Simulation summary

r2SCAN+rVV10 gives SbTe [#164] an E_surf for the lowest-energy termination of the most easily formed face of 0.14 J/m2.
DFT (r2SCAN) predicts that dysprosium disulfide [#129] has a modulus of rigidity (G) of 49 GPa and a modulus of elasticity in tension of 126 GPa.
DFT (r2SCAN) gives BaSr3Zr4O12 [#6] a net magnetization of 0.0 μB/atom.
r2SCAN+rVV10 predicts that the neutral gallium vacancy in Au2InGa [#11] (Ga-rich) has an energy of formation of 1.0 eV.
DFT (r2SCAN) predicts that Pd8Ge [#139] has a B0 of 183 GPa.
r2SCAN+rVV10 gives Rh2O3(II)-type indium sesquioxide a heat of formation of -1.9 eV/atom. Experimentally, In2O3 (Ia-3) has a formation enthalpy of -930.9 kJ/mol (298 K).
r2SCAN+rVV10, at 300 K with vibrations predicts that Ca2HfO4 [#55] has a V(300 K) from r2SCAN with phonon contributions of 13.14 Å³/atom.
r2SCAN+rVV10 gives Cd3Te2Se [#9] a density of 5.73 g/cm^3, a ΔE vs. competing phases of 7 meV per atom and an atomisation energy per atom of 2.53 eV/atom.
DFT (r2SCAN) predicts that a (110)-oriented Ca2ZrO4 surface [#91] (remark: on (110), next to Ca and O) has a dissociation barrier of adsorbed H2 (r2SCAN) of 0.26 eV, a dissociative adsorption barrier of gas-phase H2 (r2SCAN) of 0.129 eV, an E_ads(dissociated H2, adjacent fragments, r2SCAN) of 0.04 eV and an energy of the H2 dissociation transition state with the r2SCAN functional of 0.13 eV.
r2SCAN+D4 predicts that a (01-15)-oriented Sb4TeS2 surface [#166] (remark: perhaps lowered by a distortion) has a specific surface energy of 0.3 J/m2.
DFT (r2SCAN) gives a (103)-oriented Co3Al2Si surface [#123] (remark: on (103), O next to Al and Co, H to Co) an E_ads(dissociated H2O, adjacent fragments, r2SCAN) of -1.53 eV.
DFT (r2SCAN) gives the (101) surface of LuAl31Sb16P16 [C2] a specific surface energy of 0.9 J/m2.